DFT results

With PBEsol, we obtain for a neutral Ta vacancy (site 2 of 2) in CaZrTa2O8 (C2) (24-atom cell) an average outward displacement of the defect's nearest neighbors of 0.192 Å and a maximum change in position of a host atom of 0.340 Å.

With PBE, we obtain for Al₄As₆Ga₃P (Cm) a lattice constant a of 13.38 Å, a unit cell dimension b of 4.036 Å, a c of 12.10 Å, a density of 4.077 g/cc, an average nearest-neighbor distance of 2.455 Å and a conventional unit-cell parameter β of 95.74 deg.

Calculations on HfZrN2 (P-3m1) with rSCAN (remark: doubtful: it includes the strain energy of another functional's geometry) yield a formation enthalpy of -2.01 eV atom⁻¹.

Calculations on a (100)-oriented N₆Ti₅Zr surface (C2/m) (slab thickness = 6.5 Å) with PBE yield a work function φ of 3.03 eV.

Calculations on AlMg₁₄Zn (Amm2) with PBEsol yield a near-Fermi-level density of states (DOS, window half-width ≈ 0.4 eV) of 0.398 states/eV per atom.

With PET-OMAD-S+D3(BJ) (machine-learned potential), we obtain for a neutral vacancy on the Ga sublattice (next to 1 As and 3 P) in CuPt-ordered GaP₀.₅As₀.₅ (R3m) (28-atom supercell, referenced to the pure elements) a formation enthalpy of 3.92 eV.

Calculations on the (010) surface of Sr3P4 (Fdd2) (8.6 Å film) with PBEsol yield a surface energy per unit area of 0.60 J/m^2.

Calculations on ordered GeAs₀.₅P₀.₅ (Cm) with PBE+D3 yield a m_e* of 0.13 m_e.